* RbCuPdSe₅ (P2₁/m, No. 11): r²SCAN + SOC (remark: The undoped crystal's own electrons and holes change the coefficient by 10 μV/K or more up to 10¹⁸ per cm³ at 900 K, and the second set's often at heavier doping and lower temperature too. Those values hang on the gap, and on giving electrons and holes the same relaxation time. r2SCAN usually makes a gap too narrow) Seebeck coefficient S (undoped, DOS scattering, 600 K) -463 μV/K
* MgSb4Te7 (P-3m1): r²SCAN + SOC (remark: The undoped crystal's own electrons and holes change the coefficient by 10 μV/K or more up to 10¹⁸ per cm³ at 300 K, up to 10¹⁹ at 600 K and up to 10²⁰ at 900 K, and the second set's often at heavier doping and lower temperature too. Those values, of which some even have their sign reversed, hang on the gap, and on giving electrons and holes the same relaxation time. r2SCAN can close a real gap. HSE06 gives these bands a gap of 0.12 eV) Seebeck coefficient S (undoped, DOS scattering, 300 K) 16 μV/K, Seebeck coefficient S (undoped, DOS scattering, 900 K) -19 μV/K
* HfS3 (P21/m): HSE06 + SOC Seebeck coefficient S (undoped, DOS scattering, 900 K) -906 μV/K
* tin(II) oxide carbodiimide (Sn₂O(CN₂)) (Pccn, No. 56): HSE06 + SOC Seebeck coefficient S (undoped, DOS scattering, 900 K) 215 μV/K
* Sb₈Te₉ (R3̄m, No. 166): r²SCAN + SOC (remark: The undoped crystal's own electrons and holes change the coefficient by 10 μV/K or more up to 10¹⁹ per cm³ at 300 K, up to 10²⁰ at 600 K and up to 10²⁰ at 900 K, and the second set's often at heavier doping and lower temperature too. Those values, of which some even have their sign reversed, hang on the overlap, and on giving electrons and holes the same relaxation time. r2SCAN can close a real gap. HSE06 gives these bands no gap) Seebeck coefficient S (undoped, DOS scattering, 900 K) -17 μV/K
* TiRhAs (F4̄3m, No. 216): HSE06 + SOC Seebeck coefficient S (undoped, DOS scattering, 900 K) 603 μV/K
* Bi₄GeTe₆S (P3̄m1, No. 164): r²SCAN + SOC (remark: The undoped crystal's own electrons and holes change the coefficient by 10 μV/K or more up to 10¹⁹ per cm³ at 300 K, up to 10²⁰ at 600 K and up to 10²⁰ at 900 K, and the second set's often at heavier doping and lower temperature too. Those values, of which some even have their sign reversed, hang on the gap, and on giving electrons and holes the same relaxation time. r2SCAN can close a real gap. HSE06 gives these bands a gap of 0.06 eV) Seebeck coefficient S (undoped, DOS scattering, 300 K) -24 μV/K, Seebeck coefficient S (undoped, DOS scattering, 600 K) -57 μV/K, Seebeck coefficient S (undoped, DOS scattering, 900 K) -59 μV/K
* KC₃O₃ (Fddd, No. 70): HSE06 + SOC Seebeck coefficient S (undoped, DOS scattering, 900 K) 184 μV/K
* FeSe2 (Pa-3): HSE06 + SOC Seebeck coefficient S (undoped, DOS scattering, 900 K) -839 μV/K
* CaY₂Te₄ (P2/m, No. 10): r²SCAN + SOC (remark: The undoped crystal's own electrons and holes change the coefficient by 10 μV/K or more up to 10¹⁹ per cm³ at 900 K, and the second set's often at heavier doping and lower temperature too. Those values hang on the gap, and on giving electrons and holes the same relaxation time. r2SCAN usually makes a gap too narrow. HSE06 gives these bands a gap of 0.90 eV) Seebeck coefficient S (undoped, DOS scattering, 900 K) -9 μV/K
* beryllium diphosphide (BeP₂) (P2₁/c, No. 14): HSE06 + SOC Seebeck coefficient S (undoped, DOS scattering, 900 K) 18 μV/K
* CuAl₃As₂Se₂ (P4̄m2, No. 115): HSE06 + SOC Seebeck coefficient S (undoped, DOS scattering, 900 K) -853 μV/K
* P2TeSe6 (R3): r²SCAN + SOC (remark: The undoped crystal's own electrons and holes change the coefficient by 10 μV/K or more up to 10¹⁸ per cm³ at 900 K, and the second set's often at heavier doping and lower temperature too. Those values hang on the gap, and on giving electrons and holes the same relaxation time. r2SCAN usually makes a gap too narrow. HSE06 gives these bands a gap of 1.58 eV) Seebeck coefficient S (undoped, DOS scattering, 600 K) 88 μV/K
* SrLaTa₂O₃N₃ (P1, No. 1): HSE06 + SOC Seebeck coefficient S (undoped, DOS scattering, 900 K) -930 μV/K
* BiInS₂ (R3̄m, No. 166): HSE06 + SOC Seebeck coefficient S (undoped, DOS scattering, 600 K) 1 μV/K
* lead monoxide (PbO) (Pnma, No. 62): r²SCAN + SOC Seebeck coefficient S (undoped, DOS scattering, 900 K) -1091 μV/K